First-principles data

HSE12 predicts that the (010) Y₂IrSi surface (#38) (6.2 Å film) has a calculated energy gap of 0.0 eV.